Calculated properties

crystal; symmetry; system; functional; remark; oxygen-17 quadrupole coupling constant (QCC) [MHz]; Voronoi spin population of the atom [electrons]
monoclinic HfO2; P21/c; Si on Hf's site next to Si on Hf's site, charge -1, spin 1/2, about C1 symmetry, nucleus: O with 3 Hf at 2.09 to 2.15 Å, 2.75 Å from the atom with the most spin; r²SCAN on HSE06 geometries; this charge is never the stable one; 0.61; 0.065
monoclinic ZrO2; -; La(Zr)-Ta(Zr) associate, charge +1, spin 1/2, about C1 symmetry, nucleus: O with 1 O at 2.09 Å, 1 Ta at 2.12 Å and 3 Zr at 2.22 to 2.71 Å, with the most spin; r²SCAN on HSE06 geometries; a lower, rearranged state exists; -7.54; 0.525
θ-Al2O3; C2/m; Hf on Al's site, charge 0, spin 1/2, on the Al site with 6 O at a mean 1.93 Å, about Cs symmetry, nucleus: O with 3 Al at 1.80 to 1.99 Å and 1 Hf at 2.25 Å, 2.25 Å from the atom with the most spin, mean of 2 alike; r²SCAN on HSE06 geometries; -; 1.29; 0.019
HfZrO4; Pc, #7; Mg(Hf)-Ti(Hf) associate, polar orthorhombic phase, Hf and Zr in alternate (001) planes, charge -1, spin 1/2, about C1 symmetry, nucleus: O with 2 Hf at 2.02 to 2.21 Å and 1 Zr at 2.16 Å, 2.64 Å from the atom with the most spin; r²SCAN on HSE06 geometries; this charge is never the stable one; 1.69; 0.076
rutile TiO2; P42/mnm; Cr on Ti's site, charge 0, spin 1, about C2 symmetry, nucleus: O with 2 Ti at 1.93 to 1.96 Å and 1 Cr at 1.94 Å, 1.94 Å from the atom with the most spin, mean of 2 alike; r²SCAN on HSE06 geometries; -; -2.39; 0.012
hafnon (HfSiO4); -; Si(Hf)-Vac(Hf) associate, charge 0, spin 1, about C1 symmetry, nucleus: O with 1 Si at 1.62 Å and 2 Hf at 2.12 to 2.34 Å, 5.22 Å from the atom with the most spin; r²SCAN on HSE06 geometries; -; 3.12; 0.036
wurtzite ZnO; P63mc; Mg on Zn's site next to Sn on Zn's site, charge +1, spin 1/2, about Cs symmetry, nucleus: O with 1 Sn at 2.02 Å and 3 Zn at 2.04 to 2.05 Å, 2.02 Å from the atom with the most spin, mean of 2 alike; r²SCAN on HSE06 geometries; probably depends on the cell's size; -2.84; 0.065